{"formula": "CH4 on clean Si(100)-p(2×2) with buckled dimers", "case": "molecular adsorbate, areal density 0.85 nm⁻²", "xc": "RPA+rSE@PBEsol//r2SCAN+rVV10", "remark": "the same calculation in CCSD(T)-corrected RPA+rSE missed its lab check", "ΔE_ads (negative means binding) [eV]": -0.16}
{"formula": "HCl on aminated monoclinic-phase HfO2(001), 3.8 μ₂-NH2 and 3.8 μ₂-OH per nm²", "case": "molecular adsorbate, areal density 0.95 nm⁻²", "xc": "RPA+rSE@PBEsol//r2SCAN+rVV10", "remark": "not checked against measurements; the surface is metastable, as it has a lower form; at best metastable, as a reacted form is lower in r2SCAN+rVV10", "ΔE_ads (negative means binding) [eV]": -0.26}
{"formula": "Ta(N(CH3)2)5 on Si-terminated TaSi2(10-12)", "xc": "rev-vdW-DF2", "remark": "this method missed its lab check", "binding energy to the surface (negative if bound) [eV]": -0.98, "formation energy ΔEf with respect to solid tantalum and gaseous CH4, NH3 and H2 [eV]": 7.53}
{"formula": "BCl3 on Ru(0001)-(1×1)-H with H in fcc hollow sites", "case": "molecular adsorbate, areal density 0.99 nm⁻²", "xc": "rev-vdW-DF2", "remark": "not checked against measurements", "ΔE_ads (negative means binding) [eV]": -0.35}
{"formula": "pyrrole adsorbed on bare Rh(111)", "case": "molecular adsorbate, areal density 1.01 nm⁻²", "xc": "r2SCAN+rVV10", "remark": "this method missed its lab check", "ΔE_ads (negative means binding) [eV]": -2.38}
{"formula": "EtI adsorbed on hydroxylated anatase TiO2(001), with 4.7 terminal OH per nm²", "case": "molecular adsorbate, areal density 0.78 nm⁻²", "xc": "r2SCAN+rVV10", "remark": "not checked against measurements; the real surface's reconstruction is left out", "ΔE_ads (negative means binding) [eV]": -0.54}
{"formula": "MeCHO adsorbed on α-cristobalite SiO2(101) with 4.9 single silanols per nm²", "case": "molecular adsorbate, areal density 0.61 nm⁻²", "xc": "rev-vdW-DF2//r2SCAN+rVV10", "remark": "the same calculation in r2SCAN+rVV10 missed its lab check; at best metastable, as a reacted form is lower in r2SCAN+rVV10", "ΔE_ads (negative means binding) [eV]": -0.67}
{"formula": "Ti(N(CH3)2)4 on Al-terminated Al3Ti(110)", "xc": "RPBE//rev-vdW-DF2", "remark": "the same calculation in rev-vdW-DF2 missed its lab check", "binding energy to the surface (negative if bound) [eV]": 0.79, "formation energy ΔEf with respect to solid titanium and gaseous CH4, NH3 and H2 [eV]": 8.52}